Computed values

Formula; System; Functional; Remark; Result
a-SiO2 with a surface OH coverage of 4.1 per nm²; "reaction O-[C3H9Si]* + Ru(EtCp)(NC4H4) → O-Ru(NC4H4)* + [C3H9Si]EtCp (Ru(EtCp)(NC4H4) = (ethylcyclopentadienyl)(pyrrolyl)ruthenium) at a full inhibitor layer of (dimethylamino)trimethylsilane (bound by SiMe3(NMe2) + H* → SiC3H9* + C2H7N; 2.8 per nm²), less one molecule per cell,, 1.45 nm² periodic slab, gas held at 10 Pa"; transition-state theory on HSE06-D3(BJ)//r²SCAN+rVV10; "not checked against measurements; a higher saddle may lie on the way; from a constrained structure, not a true saddle; one patch of a glass that a learned potential made; the slab has a lower form; with estimated vibrations"; log10 of the first-order rate constant for reaction of the adsorbed species, in s⁻¹, at 250 °C -27.9
hydroxylated monoclinic HfO2(-111), with 2.3 terminal OH and 2.3 bridging OH per nm²; "reaction O-H* + Ru(EtCp)2 → O-Ru(EtCp)* + EtCpH (Ru(EtCp)2 = bis(ethylcyclopentadienyl)ruthenium) at a full inhibitor layer of (dimethylamino)trimethylsilane (bound by SiMe3(NMe2) + H* → SiC3H9* + C2H7N; 3.1 per nm²), 1.31 nm² cell, gas at 10 Pa"; transition-state theory on rev-vdW-DF2//r²SCAN+rVV10; "not checked against measurements; crowded by its periodic images; from a constrained structure, not a true saddle; with estimated vibrations"; log10 of the first-order rate constant for reaction of the adsorbed species, in s⁻¹, at 250 °C -46.6
W(110), with half a layer of O in threefold hollows (2×1); "reaction RuCp2 → C10H9Ru* + H* (by C-H scission, with the H going to the surface's O; RuCp2 = bis(cyclopentadienyl)ruthenium), 1.13 nm² cell, gas at 10 Pa"; transition-state theory on rev-vdW-DF2//r²SCAN+rVV10; "this method missed its lab check on sticking probabilities; with estimated vibrations"; log10 of the first-order rate constant for reaction of the adsorbed species, in s⁻¹, at 250 °C 7.8
Cu(111) (clean surface); "reaction [C4H9S]* + Ru(tmm)(CO)3 → [C4H9S]Ru(tmm)(CO)2* + CO (Ru(tmm)(CO)3 = tricarbonyl(trimethylenemethane)ruthenium) at a full inhibitor layer of butanethiol (bound by BuSH → C4H9S* + ½ H2; 6.1 per nm²), less one molecule per cell,, 1.48 nm² periodic slab, gas held at 10 Pa"; transition-state theory on rev-vdW-DF2//r²SCAN+rVV10; "not checked against measurements; a higher saddle may lie on the way; from a constrained structure, not a true saddle; with estimated vibrations"; "log10 of the first-order rate constant for reaction of the adsorbed species, in s⁻¹, at 250 °C -17.3; log10 of the reactive uptake coefficient at 250 °C -31.3"